First-principles data

DFT-LDA gives ordered Si₀.₅Sn₀.₅ (#187) (biaxial ε∥ = +1.6%, (0001) plane) a volume of 26.8 Å³ per atom.